{"formula": "Sc5CSe4", "sg": "I4/m, No. 87", "case": "sulfur substitutional on selenium, 1 in every 12 substituted", "xc": "DFT-r2SCAN", "lattice parameter a [Å]": 8.429, "c-axis length [Å]": 5.310, "⟨d⟩ from the doped site to its 6 NNs [Å]": 2.683, "change in cell volume per atom [%]": -0.864}
{"formula": "GaNi4Sc", "sg": "F-43m, No. 216", "case": "gold substitutional on nickel, 1 in every 16 substituted", "xc": "DFT-r2SCAN", "lattice parameter a [Å]": 6.774, "⟨d⟩ from the doped site to its 6 NNs [Å]": 2.505, "change in cell volume per atom [%]": 3.206}
{"formula": "Rh6CoPt2", "sg": "C2/m", "xc": "DFT-r2SCAN", "lattice parameter a [Å]": 11.40, "b lattice parameter [Å]": 3.827, "c-axis length [Å]": 6.035, "theoretical density [g/cm^3]": 14.18, "mean NN distance [Å]": 2.661, "conventional unit-cell parameter β [degrees]": 108.4}
{"formula": "Ag3PSe4", "sg": "Pmn21, No. 31", "case": "bismuth substitutional on phosphorus, 1 in every 4 substituted", "xc": "DFT-r2SCAN", "lattice parameter a [Å]": 8.131, "b lattice parameter [Å]": 7.233, "c-axis length [Å]": 6.869, "⟨d⟩ from the doped site to its 4 NNs [Å]": 2.660, "change in cell volume per atom [%]": 3.586}